- AlBeInP<sub>4</sub>Si (No. 82): r²SCAN bulk modulus 88 GPa